RbAgAlF6 [C2], on the lattice of RbAgGaF6
functional: PBEsol+D3(BJ)
remark: doubtful: the average over energy may be far from the value at the Fermi level itself, and can even change the other way
DOS within ~0.2 eV of E_F: 0.682 states/eV per atom

SiGe3C6 [Cm]
functional: vdW-DF3-opt2
remark: doubtful: it includes the strain energy of another functional's geometry
ΔH_mix relative to Si2C3 (C2/m) and Ge2C3 (C2/m): 4.474 meV per atom

monoclinic SiSnO4 [P2_1/c]
functional: PET-OMAD-S (machine-learned potential)
bulk elastic modulus: 222 GPa

rhombohedral SrBaTe2 [R3m]
functional: PBEsol
lowest zone-center optical phonon frequency (negative if imaginary): 75.07 cm⁻¹
orientation-averaged phonon thermal conductivity at 300 K: 3.311 W/mK
κ_L perpendicular to c at 300 K: 3.106 W/mK
κ_L,c(300 K): 3.720 W/mK
orientation-averaged phonon thermal conductivity at 300 K for isotopically pure material: 3.365 W/mK